First-principles data

Formula  Symmetry  Case  Method  Theoretical band gap [eV]
monoclinic Rh10 Sc1 Zr1  C2/m  -1.5% uniaxial deformation along [100]  HISS  0.0
orthorhombic Hg3 S2 Se1  Cmc21  -  PBEsol  0.0